Simulation summary

When a neutral Bi vacancy (7-fold site) in MnBi2S4 (space group C2/m) (28-atom cell) is calculated with optB86b-vdW (remark: not the ground state), the calculated HOMO-LUMO energy gap ΔE<sub>HL</sub> is 0.000 eV.